Simulation summary

formula  symmetry  system  theory  calculated min. direct gap [eV]  measured
rock-salt PbTe  Fm-3m  -  DFT (PBE)  0.732  smallest direct gap = 0.32 eV (rocksalt, 300 K, direct)
HfW2S3Se3  -  sheet, +0.5% biaxial strain in its plane  HSE06@PBE  0.976  -
zinc-blende SnC  -  -  GW (G0W0@PBE)  1.313  -
orthorhombic BaTeSe  Fmmm  (010)-plane biaxial strain: -0.5%  HSE06@PBE  1.902  -